First-principles data

Within r2SCAN meta-GGA, Cr5Fe3S12 (space group P1, triclinic) is found to have a net spin moment of 0.50 μ_B/atom.